Simulation summary

| Crystal | Space group | Method | Specific surface energy [J m⁻²] |
|---|---|---|---|
| Ge1 Mn5 Si2(110) surface | Cmcm | r²SCAN+rVV10 | 2.03 |